{"compound": "near-interface oxygen vacancy in the a-Al₂O₃/SnO(001) stack", "system": "7.6 Å into the SnO from interface 2, site bonded to 4 Sn", "method": "HSE06+D3(BJ)", "remark": "one site in one model; one charge is only metastable; not converged with the cell's size; this method missed its lab check", "+2/+1 CTL relative to the SnO VBM [eV]": -0.25, "distance below the SnO CBM of the Fermi level at which charge states +2 and +1 have equal formation energy [eV]": 0.50, "defect level (+2/+1) above EV of a-Al₂O₃ [eV]": 2.93, "CTL (+2/+1) depth below the a-Al₂O₃ CBM [eV]": 2.51}